Computed values

Y₂TiLi₆ (P6/mmm) by DFT-LDA (remark: doubtful: it includes the strain energy of another functional's geometry) → formation energy 0.32 eV/atom
Sr2Pt3AuSn4 (P-4m2) by SOGGA → formation energy -0.75 eV/atom